| Compound | Symmetry | Functional | Result | observed |
|---|---|---|---|---|
| Cu2SrTe2 | Pnma | DFT-r2SCAN | volumetric mass density 6.34 g/cm³; cohesive energy (E_coh) 3.62 eV per atom | - |
| CdPb2S3 | P3m1 | r²SCAN+rVV10 | volumetric mass density 7.17 g/cm³; signed distance to the hull of all other phases (positive above) 30 meV per atom; cohesive energy (E_coh) 3.47 eV per atom | - |
| HgCs2 | P-3m1 | DFT-r2SCAN | volumetric mass density 3.44 g/cm³; signed distance to the hull of all other phases (positive above) 53 meV per atom; cohesive energy (E_coh) 0.72 eV per atom; DOS at the Fermi level 0.57 per eV per atom | - |
| Sr4Ce4O13 | P1 | DFT-r2SCAN | volumetric mass density 5.69 g/cm³; signed distance to the hull of all other phases (positive above) 51 meV per atom; cohesive energy (E_coh) 6.10 eV per atom | - |
| Pt2W3C2 | P63/mmc | DFT-r2SCAN | volumetric mass density 18.12 g/cm³; signed distance to the hull of all other phases (positive above) 68 meV per atom; cohesive energy (E_coh) 7.40 eV per atom; DOS at the Fermi level 0.43 per eV per atom | - |
| Sc6Nb2C7H | Fm-3m | DFT-r2SCAN | volumetric mass density 4.66 g/cm³; cohesive energy (E_coh) 6.51 eV per atom; DOS at the Fermi level 0.129 per eV per atom | - |
| CaAg2CrO5 | I4/mcm | DFT-PBEsol | volumetric mass density 5.23 g/cm³; DOS at the Fermi level 0.19 per eV per atom | - |
| Ruddlesden-Popper barium orthostannate | - | DFT-r2SCAN | volumetric mass density 6.59 g/cm³; signed distance to the hull of all other phases (positive above) -31 meV per atom; cohesive energy (E_coh) 5.26 eV per atom | Ba2SnO4 (I4/mmm): density = 6.4 g/cm³ (nanostructure, experimental, nanocrystalline powder, hydrostatic in toluene) |
| BeSr2Sb2 | I-42d | r²SCAN+rVV10 | volumetric mass density 4.86 g/cm³; signed distance to the hull of all other phases (positive above) 31 meV per atom; cohesive energy (E_coh) 3.56 eV per atom | - |
| Co3Pt | Pmma | DFT-r2SCAN | volumetric mass density 12.65 g/cm³; signed distance to the hull of all other phases (positive above) 64 meV per atom; cohesive energy (E_coh) 5.02 eV per atom; DOS at the Fermi level 0.70 per eV per atom | - |
| Cu2ZnGeTe4 | I-42m | r²SCAN+rVV10 | volumetric mass density 6.01 g/cm³; signed distance to the hull of all other phases (positive above) 14 meV per atom; cohesive energy (E_coh) 3.21 eV per atom; DOS at the Fermi level 0.04 per eV per atom | density = 6.067 g/cm³ (stannite, 300 K, X-ray) |
| HfSr4Ge3O12 | Im-3m | DFT-r2SCAN | volumetric mass density 6.67 g/cm³; cohesive energy (E_coh) 5.71 eV per atom | - |
| Al4InNa3Rb8F24 | Pm-3m | DFT-r2SCAN | volumetric mass density 3.95 g/cm³; signed distance to the hull of all other phases (positive above) 30 meV per atom; cohesive energy (E_coh) 4.54 eV per atom | - |
| Bi2LaO4Cl | P4/mmm | DFT-r2SCAN | volumetric mass density 7.62 g/cm³; signed distance to the hull of all other phases (positive above) -34 meV per atom; cohesive energy (E_coh) 4.82 eV per atom | - |
| V13O16 | I-43m | DFT-r2SCAN | volumetric mass density 5.16 g/cm³; cohesive energy (E_coh) 6.14 eV per atom; DOS at the Fermi level 0.272 per eV per atom | - |
| Zr2SiN4 | Fd-3m | DFT-r2SCAN | volumetric mass density 5.36 g/cm³; cohesive energy (E_coh) 6.35 eV per atom; DOS at the Fermi level 0.157 per eV per atom | - |
| Al2CuMgGeAs3S2 | C222 | DFT-r2SCAN | volumetric mass density 3.87 g/cm³; signed distance to the hull of all other phases (positive above) 145 meV per atom; cohesive energy (E_coh) 3.71 eV per atom | - |
| NbHgS2 | P63/mmc | r²SCAN+rVV10 | volumetric mass density 7.12 g/cm³; signed distance to the hull of all other phases (positive above) 21 meV per atom; cohesive energy (E_coh) 4.34 eV per atom; DOS at the Fermi level 0.53 per eV per atom | - |
| Ga18In17MnAs35Se | Pm | r²SCAN+rVV10 | volumetric mass density 5.47 g/cm³; signed distance to the hull of all other phases (positive above) 33 meV per atom; cohesive energy (E_coh) 3.34 eV per atom; DOS at the Fermi level 0.00 per eV per atom | - |
| TcZrN3 | Cmcm | DFT-r2SCAN | volumetric mass density 7.33 g/cm³; signed distance to the hull of all other phases (positive above) 147 meV per atom; cohesive energy (E_coh) 6.03 eV per atom; DOS at the Fermi level 0.46 per eV per atom | - |
| Al20MgLi2 | I4/mmm | DFT-r2SCAN | volumetric mass density 2.55 g/cm³; cohesive energy (E_coh) 3.35 eV per atom; DOS at the Fermi level 0.339 per eV per atom | - |
| tetradymite-type Sb2Te2Se | R-3m | DFT-r2SCAN | volumetric mass density 5.93 g/cm³; signed distance to the hull of all other phases (positive above) -10 meV per atom; cohesive energy (E_coh) 2.62 eV per atom | - |
| Ti11N13 | Fmmm | DFT-r2SCAN | volumetric mass density 4.89 g/cm³; cohesive energy (E_coh) 6.52 eV per atom; DOS at the Fermi level 0.226 per eV per atom | - |
| In6AgRh5 | Pmmm | r²SCAN+rVV10 | volumetric mass density 10.84 g/cm³; signed distance to the hull of all other phases (positive above) 51 meV per atom; cohesive energy (E_coh) 4.41 eV per atom; DOS at the Fermi level 0.31 per eV per atom | - |
| Mo6Ga2N9 | P-62m | DFT-r2SCAN | volumetric mass density 6.49 g/cm³; signed distance to the hull of all other phases (positive above) 150 meV per atom; cohesive energy (E_coh) 5.31 eV per atom; DOS at the Fermi level 0.13 per eV per atom | - |
| LuGa3 | P63/mmc | BEEF-vdW | volumetric mass density 8.33 g/cm³; DOS at the Fermi level 0.26 per eV per atom | - |
| Ti4Nb2N7 | P-3m1 | DFT-r2SCAN | volumetric mass density 6.14 g/cm³; signed distance to the hull of all other phases (positive above) 175 meV per atom; cohesive energy (E_coh) 6.50 eV per atom; DOS at the Fermi level 0.34 per eV per atom | - |
| Ru18Ni6Ca9K2P24 | C222 | DFT-r2SCAN | volumetric mass density 5.57 g/cm³; signed distance to the hull of all other phases (positive above) 68 meV per atom; cohesive energy (E_coh) 4.98 eV per atom; DOS at the Fermi level 0.40 per eV per atom | - |
| rhodonite (manganese metasilicate) | - | r²SCAN+U | volumetric mass density 3.74 g/cm³; signed distance to the hull of all other phases (positive above) -4 meV per atom | density = 3.71 g/cm³ (rhodonite, 298 K) |
| Ti8Rb5O18 | Pm | DFT-r2SCAN | volumetric mass density 4.18 g/cm³; signed distance to the hull of all other phases (positive above) 23 meV per atom; cohesive energy (E_coh) 5.98 eV per atom; DOS at the Fermi level 0.15 per eV per atom | - |
| InIrCa4 | P-1 | DFT-r2SCAN | volumetric mass density 4.36 g/cm³; signed distance to the hull of all other phases (positive above) -14 meV per atom; cohesive energy (E_coh) 3.41 eV per atom; DOS at the Fermi level 0.41 per eV per atom | - |
| WAl2N4 | R-3 | r²SCAN+rVV10 | volumetric mass density 5.38 g/cm³; signed distance to the hull of all other phases (positive above) 80 meV per atom; cohesive energy (E_coh) 6.11 eV per atom | - |